First-principles data

At the r²SCAN level, Ti₆CoZn₅ (Immm) shows a volume of 15.0 Å³/atom.
According to r²SCAN, Y₂NiGa₈ (P4/mmm) has an absorption of a small sphere in water (400 to 700 nm) of 11 μm²/μm³ and an absorption of a small sphere in water (700 to 1350 nm) of 4.0 μm²/μm³.
At the r²SCAN+rVV10 shifted to the HSE06 gap level, C13H13BrO3S (P-1) shows a refractive index at long wavelengths of 1.77, an electronic permittivity of 3.12, a refractive index at 589 nm of 1.81, a birefringence at long wavelengths of 0.290, a birefringence at 589 nm of 0.339 and a Abbe number of 24.
According to r²SCAN, Ca₄Cu₅Si₃ (Cm) has a resistivity times mean free path along worst axis of 81.6 ×10⁻¹⁶ Ω m².
At the r²SCAN level, EuB₂C₂ (I4/mcm) shows a net moment of 0.00 μB/atom.
At the r²SCAN level, PtSbAs (P213) shows a gap slope with pressure of 30.8 meV/GPa, a theoretical gap slope with log volume of -4.09 eV, a theoretical least direct gap slope with log volume of -1.61 eV and a hydrostatic bulk modulus of 133 GPa.
At the r²SCAN level, LaNbRu2 (P4/mmm) shows a states at the Fermi level per eV per atom of its element (La 5d) of 0.76, a states at the Fermi level per eV per atom of its element (La 4f) of 0.15, a states at the Fermi level per eV per atom of its element (Nb 4d) of 0.77 and a states at the Fermi level per eV per atom of its element (Ru 4d) of 0.64.
According to HSE, PdZrTe₂ (P3m1) has a theoretical least direct gap of 1.15 eV, a theoretical band gap with spin-orbit coupling of 0.46 eV and a theoretical least direct gap with spin-orbit coupling of 1.09 eV.
According to r²SCAN+rVV10, Tl₂MnZr₂S₆ (C2/m) has a largest spin moment within a sphere of 4.33 μB.
According to r²SCAN+U, Cs₃Rb₃ZnCoO₅ (Cm) has a volume of 23.8 Å³/atom.
At the r²SCAN+rVV10 level, C10H10O4 (P-1) shows a hole mass (at 19° from c) of 2.9 m_e, a hole mass (at 20° from the normal to the ac plane) of 16 m_e and a hole mass (at 5° from the normal to the bc plane) of 22 m_e.
At the r²SCAN level, MgVPd2 (P4/mmm) shows a permittivity at 633 nm (ε1) of -10 and a permittivity at 633 nm (ε2) of 21.